First-principles data

[PBE0-D3(BJ)//ωB97X-D3(BJ)] gas-phase dissociative ionization e⁻ + Ru(cod)(CO)2 → Ru(cod)(CO) + CO⁺ + 2 e⁻, cod: 1,5-cyclooctadiene (remark: not checked against measurements): thermochemical threshold E_th(0 K) = 15.85 eV
[harmonic transition-state theory on RPBE//rev-vdW-DF2] SiH2Cl2* → SiH2Cl* + Cl* on Co-precovered Co/Si-terminated CoSi(100) (20.5 Co/nm²), 1.17 nm² of surface per periodic cell (remark: the saddle is mainly another motion than the bond's breaking; further bonds break past the saddle): log10 of the reaction probability per gas-surface collision at 300 °C = -7.3
[DFT (r2SCAN)] 3C-SiC in F-43m, substitutional Ti on the C site: minimum Ti–C interatomic distance in charge state +3 = 2.05 angstrom, off-centre displacement of the Ti atom at charge +3 = 1.45 angstrom, minimum Ti–C interatomic distance in charge state +2 = 2.09 angstrom, off-centre displacement of the Ti atom at charge +2 = 1.40 angstrom, minimum Ti–C interatomic distance in charge state +1 = 2.08 angstrom, off-centre displacement of the Ti atom at charge +1 = 1.42 angstrom
[rev-vdW-DF2//r2SCAN+rVV10] hydrogen-passivated Si0.5Ge0.5(100)-(2×1) surface with a single H on every dimer atom, reaction Si-H* + BuSH → Si-SBu* + H2 (BuSH = butanethiol), cell footprint 1.22 nm² (remark: not checked against measurements; one random arrangement of the alloy): reaction energy from the separated reactants to the adsorbed products = -0.86 eV, ΔE_r for non-interacting reactants going to non-interacting products = -0.81 eV, desorption energy of the gaseous by-product = 0.05 eV
[HSE06 on r2SCAN geometries] Ga-Zn-O in the amorphous phase (Ga:Zn at. ratio 1:5), Zn atom (neighbours O at 1.95, 1.97, 1.98 and 2.10 Å; nearest metal Zn at 2.69 Å; 5.27 Å from the defect) at an O vacancy (charge +1; the missing O was bonded to 4 Zn; nearest metals Zn at 1.8 Å, Zn at 1.9 Å, Zn at 2.4 Å, Zn at 3.0 Å and Zn at 3.1 Å) (remark: a learned potential made the glass; this form is never the stable one in HSE06): N_s↑ − N_s↓ in the atom's PAW sphere = 0.002 electrons, atomic p spin population (PAW sphere) = 0.002 electrons, d contribution to the atomic spin moment inside the PAW sphere = 0.001 electrons
[r2SCAN+rVV10] zinc blende Zn0.67Mg0.33O doped with Y on 8.33% of cation sites, charge-compensated by cation vacancies on 4.17% of cation sites, unstressed, disorder represented by a single Zn26Mg16Y4O48 quasirandom cell (remark: not checked against measurements): relative energy (wurtzite phase = 0) = 29.4 meV per formula unit
[CCSD(T)//ωB97X-D3(BJ)] ion-pair dissociation of gaseous Fe(NO) into Fe⁺ and NO⁻ by electron impact (remark: not checked against measurements; a ground state's spin is unsure): thermochemical threshold E_th(0 K) = 8.71 eV
[DFT (LDA)] perovskite SrTiO3 with 1 Sc for Ti and 1 Ta for Ti in 4 formula units, lowest arrangement found, stress-free, space group P1, pseudocubic axes a ≤ b ≤ c (remark: not checked against measurements): lattice constant a = 3.898 angstrom, b-axis lattice constant = 3.904 angstrom, c-axis lattice constant = 3.944 angstrom, unit-cell volume per formula unit (V/Z) = 60.03 Å^3, average bond angle at the anions bridging octahedra = 166.0 deg, largest absolute difference between a cell angle and 90° = 0.2 deg
[scalar-relativistic ωB97M-V] isolated Br⁰–La⁰ atom pair, energy: CM frame, scattering: classical, potential: repulsive part, state: lowest found (remark: not checked against measurements): momentum transfer cross-section σ_mt at a collision energy of 100 eV = 5.59 Å², momentum transfer cross-section σ_mt at a collision energy of 300 eV = 3.41 Å², momentum transfer cross-section σ_mt at a collision energy of 1000 eV = 1.83 Å², momentum transfer cross-section σ_mt at a collision energy of 3000 eV = 0.962 Å²
[r2SCAN with HSE06 band edges] zircon (ZrSiO4), W interstitial defect (remark: a lower state may be missing): most positive stable charge state = 6 e
[r2SCAN+rVV10] Ru(0001) (clean surface), full inhibitor layer of butyltrihydroxysilane (bound by Si(nBu)(OH)3 → SiC4H11O3* + ½ H2), in-plane cell area 1.57 nm², areal density of 5.1 molecules/nm² (remark: some protons have moved): fractional coverage based on van der Waals radii = 1, largest gap diameter = 0.2 angstrom, average height of each molecule's highest atom above the surface = 8.7 angstrom
[transition-state theory on ωB97M-V//r2SCAN+rVV10] amorphous SiO2 with 4.1×10¹⁴ OH/cm², reaction O-H* + HfCp2Cl2 → O-Hf(C5H5)Cl2* + CpH (HfCp2Cl2 = dichlorobis(cyclopentadienyl)hafnium) at a full inhibitor layer of bis(dimethylamino)dimethylsilane (bound by SiMe2(NMe2)2 + H* → SiC4H12N* + C2H7N; 2.1 per nm²), less one molecule per cell,, lateral cell area 1.45 nm², under 10 Pa of gas (remark: not checked against measurements; one patch of a glass that a learned potential made; the reference layer relaxed to a lower form; the slab has a lower form; with estimated vibrations): log10 of the net rate per site in s⁻¹ at 150 °C, ignoring competing reactions = -8.3, log10 of the net rate per site in s⁻¹ at 250 °C, ignoring competing reactions = -7.1, log10 of the net rate per site in s⁻¹ at 350 °C, ignoring competing reactions = -6.1